Simulation summary

## monoclinic scandium orthoaluminate (C2/m), (001) in-plane biaxial strain of -2.25%
PBE results
harmonic mean of the directional hole effective masses: 2.044 m_0
E_strained − E_unstrained: 11.44 meV/atom
mean in-plane stress σ∥ (positive = tensile): -7.751 GPa

## tetragonal K2Ag2SeTe (P4mm), (001) in-plane biaxial strain of +1%
PBEsol results
a: 4.620 angstrom
c lattice constant: 7.676 angstrom
theoretical density: 5.072 g/cc
mean nearest-neighbor separation: 3.004 angstrom
shortest Se–neighbor distance in the first coordination shell: 2.804 angstrom
longest center-to-vertex distance in the Se coordination polyhedron: 2.804 angstrom

## monoclinic TiVO4 (Cm), (010) in-plane biaxial strain of +1.2%
PBE results
longest center-to-vertex distance in the V coordination polyhedron: 2.157 angstrom
lattice strain perpendicular to the (010) planes: -0.928 %

## cubic Ga2Si2O7 (Fd-3m), at 6 GPa
PBEsol results
lowest zone-center optical phonon frequency (negative if imaginary): -96.31 cm⁻¹
ε∞ (isotropic average): 4.273
long-wavelength index of refraction (isotropic average): 2.067
birefringence Δn (ne − no): 0.000